Calculated properties

We ran r2SCAN+rVV10 on half-Heusler ScPtBi and found that its volume is 22.5 Å³/atom. When ZrTi2H3 (R-3m) is calculated with DFT (r2SCAN), the net moment is 0.17 μB/atom. We ran r2SCAN+rVV10 on monoclinic Cs<sub>2</sub>PbGeBr<sub>6</sub> (P2<sub>1</sub>/m) and found that its energy above competing phases is 33 meV/atom. When rhombohedral NbB<sub>2</sub> (niobium diboride) (R-3m) is calculated with r2SCAN, at 300 K with vibrations, the volume at 300 K with vibrations by r2SCAN is 9.76 Å³ per atom. When monoclinic PbAlF<sub>5</sub> (P2<sub>1</sub>/m) is calculated with r2SCAN, at 0 K, by one route, the spontaneous polarisation is 0.0 μC/cm². When Cs6Te2F (Fm-3m) (element: Cs) is calculated with PET-OMAD, harmonic (on a structure that the potential relaxed and DFT didn't), the lowest optical phonon at Γ (negative if imaginary) by a learned potential is -17 cm⁻¹, the highest phonon at Γ without the LO shift by a learned potential is 120 cm⁻¹, the lowest phonon among the waves that double the cell (negative if imaginary) by a learned potential is -42 cm⁻¹, the most imaginary phonon (negative, or 0 if there is none) by a learned potential is -42 cm⁻¹ and the top of the phonon spectrum by a learned potential is 135 cm⁻¹. We ran r2SCAN+rVV10 on rhombohedral BiAlBr<sub>6</sub> (R3) and found that its highest vibration at Γ, without the longitudinal shift is 287 cm⁻¹, its strongest Raman line between 120 and 400 cm⁻¹ is 166 cm⁻¹, its scattering efficiency of the strongest Raman line between 120 and 400 cm⁻¹ is 671.9 10⁻⁹ per cm and steradian, its scattering efficiency of all the Raman lines between 120 and 400 cm⁻¹, longitudinal ones aside is 1267.8 10⁻⁹ per cm and steradian and its share of the strongest Raman line between 120 and 400 cm⁻¹ in the spectrum's area is 43 %. We ran a learned potential, quasi-harmonic to first order, on a structure that the potential relaxed and DFT didn't on hexagonal MgCoNi<sub>2</sub>B<sub>2</sub> (P6<sub>2</sub>22) and found that its mean linear thermal expansion at 300 K by a learned potential is 9.8 10⁻⁶/K, its mean linear thermal expansion from 300 to 1000 K by a learned potential is 11.4 10⁻⁶/K, its mean Grüneisen parameter at 300 K by a learned potential is 1.68, its thermal pressure coefficient at 300 K by a learned potential is 5.63 MPa/K, its thermal expansion along a at 300 K by a learned potential is 10.9 10⁻⁶/K and its thermal expansion along b at 300 K by a learned potential is 10.9 10⁻⁶/K. We ran hybrid DFT (HSE06) on RbGaBr3 (P21/c) and found that its calculated least direct gap is 4.45 eV. When TbSiBO5 (P31) is calculated with DFT (r2SCAN) (remark: without LO-TO splitting), the top optical phonon is 1166 cm-1. When Cs6AgPb8 (R-3) is calculated with r2SCAN+rVV10, the volume is 46.7 Å³/atom. When ZrVO3(PO4) (Pca21) is calculated with DFT (r2SCAN), the net moment is 0.00 μB/atom. We ran r2SCAN+D4 on rhombohedral Ge<sub>2</sub>TeI<sub>2</sub> (R-3m) (remark: without LO-TO splitting) and found that its top optical phonon is 177 cm-1. When monoclinic Ho<sub>2</sub>MgTiO<sub>6</sub> (P2<sub>1</sub>/c) is calculated with DFT (PBEsol), the density is 7.49 g/cm³. We ran DFT (r2SCAN) on monoclinic WMoO<sub>4</sub> (P2<sub>1</sub>) and found that its net moment is 0.00 μB/atom. When hexagonal ZrCl<sub>2</sub> (zirconium dichloride) (P6<sub>3</sub>/mmc) is calculated with r2SCAN+D4, the holes' least distance to the next band, among the states near their edge is 0.00 eV, the hole mass in the lightest direction is 0.49 mₑ, the hole mass in the heaviest direction is 12.2 mₑ, the holes' distance to the next band at their edge is 0.05 eV and the mean electron mass within the layers is 0.81 mₑ.